First-principles data

| Formula | Case | Method | Remark | ΔE_uptake of the ligand [eV] |
|---|---|---|---|---|
| fluorine-terminated m-HfO₂(-111) with a F surface density of 18.3 nm⁻² | reaction Hf* + F* + HBr(g) → HfBr* + HF(g) at a top Hf atom (originally bonded to already come out onto the surface, 6.3 Å from its site, and has 6 F), in a rebuilt form of the surface, 1.31 nm² cell | r2SCAN+rVV10 | not checked against measurements; the surface has many rebuilt forms, and lower ones may exist; the surface is metastable, as it has a lower form | 0.00 |
| HfF₄ (100) | reaction Hf* + NH3(g) → Hf(NH3)* at a top Hf atom (originally bonded to 6 F), 1.52 nm² cell | ωB97M-V//r2SCAN+rVV10 | not checked against measurements | -1.73 |
| HfF4(100) | reaction Hf(C2H5)3* + F* + Zn(C2H5)2(g) → Hf(C2H5)4* + ZnF(C2H5)(g) at a top Hf atom (originally bonded to 6 F), 1.52 nm² cell | r2SCAN+rVV10 | not checked against measurements | 3.11 |
| MgCl₂ (10-14) | reaction Mg(hfac)* + Cl* + Hhfac(g) → Mg(hfac)2* + HCl(g) at a top Mg atom (originally bonded to 5 Cl), 1.56 nm² cell | HSE06-D3(BJ)//r2SCAN+rVV10 | not checked against measurements | -0.18 |